DFT results

According to rev-vdW-DF2, the band of the skeletal bend at C bonded to O and Ru (mixed with the skeletal bend at Ru bonded to seven C and O; skeletal bend at CH bonded to two C and Ru; the highest in wavenumber of 3 such; 2 modes per cell) at the reacting site before the step O-Ru(C5H5)(CO)2* + H2O → O-Ru(OH)(CO)2* + CpH (earlier: RuCpEt(CO)2 binds at O-H and loses Et as C2H6) on (101)-oriented alpha-cristobalite SiO2 with 4.9 Q3 Si-OH surface sites per nm² (1.6 nm² cell) (remark: not checked against measurements) has an infrared intensity (per cell, field normal to the surface) of 22 km/mol.